First-principles data

Calculations on the (010) surface of InGa2P3 [Imm2] (17.7 Å film) with revPBE yield a conduction band minimum below the vacuum level of 4.28 eV.